| crystal | symmetry | system | method | remark | substitution energy [eV] |
|---|---|---|---|---|---|
| tetragonal InNi2Np2 | P4/mbm | Sn dopant on an In site, sublattice concentration 1/6 | GAM | not the ground state; doubtful: it includes the strain energy of another functional's geometry | -0.89 |